First-principles data

When CrNi9Sb2 (#123) is calculated with r2SCAN, the mean Bader charge (Cr) is 0.85 e, the mean Bader charge (Ni) is -0.17 e and the mean Bader charge (Sb) is 0.32 e.